Calculated properties

Formula	Functional	Remark	Average Born dynamical charge of germanium [e]	Average Born dynamical charge of sulfur [e]	Average Born dynamical charge of selenium [e]
glassy GeSeS (atomic ratio Ge:Se:S = 28:37:35)	r²SCAN+rVV10	a learned potential made the glass	2.42	-1.19	-0.72